DFT results

[r²SCAN+rVV10] α-cristobalite SiO2(101) at a single-silanol coverage of 4.9 groups/nm², etch step (*O)2HfF2 + HF(g) + H2O(g) → (*O)HfF3 + *OH + H2O(g) (HF breaking the Hf-O back bond, with H2O as the proton's relay; once the site has reacted with 1 HF; Hf in place of the reacting Si atom; the site also has a dative bond to *OH), supercell cross-section 1.63 nm² (remark: not checked against measurements; other bonds change too): reaction energy from separated reactants to separated products at the most favorable site found = -0.71 eV
[optB88-vdW//r²SCAN+rVV10] clean Cu(111), reaction Ru(tmm)(CO)3 → Ru(tmm)(CO)2* + CO* (Ru(tmm)(CO)3 = tricarbonyl(trimethylenemethane)ruthenium) at a full inhibitor layer of methanesulfonic acid (bound by MeSO3H → CH3SO3* + ½ H2; 5.4 per nm²), less one molecule per cell,, simulation cell cross-section 1.48 nm² (remark: not checked against measurements; the inhibitors move aside, over an unknown barrier; the reference layer relaxed to a lower form): ΔE_r for forming the adsorbed products from the non-interacting reactants = 0.33 eV
[RPBE//r²SCAN+rVV10] pristine (100) surface of TiN, reaction MoCp2H2 → C10H11Mo* + H* (by C-H scission, with the H going to the surface's N; MoCp2H2 = bis(cyclopentadienyl)dihydridomolybdenum), simulation cell cross-section 1.16 nm² (remark: not checked against measurements): ΔE_r for forming the adsorbed products from the non-interacting reactants = 1.56 eV
[RPBE//rev-vdW-DF2] CHCHC(ads) → CHCC(ads) + H(ads) on Al-terminated Al3Ti(110) (remark: not checked against measurements): energy change of the surface reaction, each species adsorbed on its own = 0.27 eV